r2SCAN+rVV10 with HSE06 band edges predicts that Pnma ScAlO3(110) on P-3m1 SrMg2Sb2(10-11) has a valence offset (film less substrate) of -4.05 eV and a conduction offset (film less substrate) of 1.19 eV. r2SCAN+rVV10 with HSE06 band edges predicts that the zircon-type ZrSiO4(100)/hexagonal MnTe(10-10) heterojunction has a valence offset (film less substrate) of -4.31 eV and a conduction offset (film less substrate) of 1.11 eV. r2SCAN+rVV10 with HSE06 band edges gives the orthorhombic PtO2(110)/thortveitite-type In2Si2O7(010) heterojunction a valence offset (film less substrate) of 1.12 eV and a conduction offset (film less substrate) of -1.54 eV. r2SCAN+rVV10 with dielectric-dependent hybrid r2SCAN band edges gives P-4m2 InGaP2(001) [zincblende (100)] on I-42d ZnSnAs2(100), fit 4 (remark: not checked against measurements) a valence offset (film less substrate) of -0.52 eV and a conduction offset (film less substrate) of 0.75 eV. r2SCAN+rVV10 with HSE06 band edges gives the cubic CdTe(110)/cubic RuGe(110) heterojunction a valence offset (film less substrate) of -0.91 eV and a conduction offset (film less substrate) of -0.16 eV. r2SCAN+rVV10 with HSE06 band edges predicts that the zircon-type HfSiO4(100)/hexagonal MoSe2(0001) heterojunction has a valence offset (film less substrate) of -3.66 eV and a conduction offset (film less substrate) of 2.23 eV. r2SCAN+rVV10 with dielectric-dependent hybrid r2SCAN band edges gives F-43m AlSb(110) on I-42d CuInTe2(110) a valence offset (film less substrate) of -0.18 eV. r2SCAN+rVV10 with dielectric-dependent hybrid r2SCAN band edges gives the tetragonal Si3Ge(112) [diamond structure (110)]/tetragonal CuInS2(110) heterojunction (remark: not checked against measurements) a valence offset (film less substrate) of 0.62 eV and a conduction offset (film less substrate) of 0.26 eV.